First-principles data

Mg on Hf's site in a stack of amorphous HfO2 between TiN(001) electrodes with 5.2 more O per nm², 3.1 Å from the electrode's outer plane at interface 1, in the amorphous HfO2, at a site bonded to 1 N + 7 O, 8.6×10¹³ per cm² by DFT-PBEsol (remark: one site in one model; includes a wider rearrangement of the stack; not checked against measurements) => formation energy at the electrode's Fermi level (against hcp Mg and hcp Hf) 3.35 eV
oxygen vacancy defect in an amorphous Ta2O5 capacitor with top and bottom TiN(001) electrodes and 5.2 more oxygen atoms per nm², d = 2.0 Å from the electrode's outermost plane, interface 1, 1 Ta + 1 Ti coordination, 8.6×10¹³ cm^-2 by LAK (remark: one site in one model; not checked against measurements) => formation energy at the electrode's Fermi level (against O2 molecules) 4.22 eV, scavenging energy to move this site's O into the electrode (negative if favourable) (on an inner site of the electrode's N, which is pushed towards the interface or into it) 4.57 eV, scavenging energy to move this site's O into the electrode (negative if favourable) (in a vacancy of N that the electrode already has) -0.38 eV, energy to move this site's O to the nearer interface (negative if favourable) 2.65 eV
interstitial H in a stack of monoclinic ZrO2(010) sandwiched between TiN(001) electrodes, electrode side of interface 2, 3.6 Å from the interface, 9.2×10¹³ /cm² by DFT-PBEsol (remark: one site in one model; its own relaxation would lower it; not checked against measurements) => formation energy at the electrode's Fermi level (against H2 molecules) 1.89 eV
interstitial F in a Pt(111)/m-HfO2(010)/Pt(111) stack, 1.9 Å from the outermost electrode layer at interface 1, areal density 9.4×10¹³ cm⁻² by LAK (remark: one site in one model; run without spin; not checked against measurements) => formation energy at the electrode's Fermi level (against F2 molecules) -3.37 eV
interstitial N in a stack of orthorhombic Hf0.5Zr0.5O2 between TiN(111) electrodes with 5.6 more O per nm², 1.5 Å from the outermost electrode layer at interface 1, areal density 6.3×10¹³ cm⁻² by DFT-r2SCAN (remark: one site in one model; the defect moves or rebonds away from this site; not checked against measurements) => formation energy at the electrode's Fermi level (against N2 molecules) -2.99 eV
La on Hf's site in a stack of monoclinic HfO2(001) between Ti3AlC(001) electrodes, 7-fold O-coordinated site in m-HfO2, 8.3 Å from the electrode's outermost plane at interface 2, 7.5×10¹³ cm⁻² by LAK (remark: one site in one model; far spins add noise; not checked against measurements) => formation energy at the electrode's Fermi level (against double hcp La and hcp Hf) 0.60 eV
interstitial F in a stack of orthorhombic Hf0.5Zr0.5O2 between W(001) electrodes with 6.0 more O per nm², 2.5 Å from the outermost electrode layer at interface 1, areal density 7.5×10¹³ cm⁻² by DFT-r2SCAN (remark: one site in one model; the defect moves or rebonds away from this site; includes a wider rearrangement of the stack; not checked against measurements) => formation energy at the electrode's Fermi level (against F2 molecules) -5.26 eV
H_i in the Mo(110)-electrode/amorphous Al2O3/Mo(110)-electrode stack with 6.2 nm⁻² of excess O, 5.0 Å off the electrode's outermost plane at interface 1, located in a-Al2O3, 8.9×10¹³ per cm² by LAK (remark: one site in one model; only one void was searched; not checked against measurements) => formation energy at the electrode's Fermi level (against H2 molecules) 0.77 eV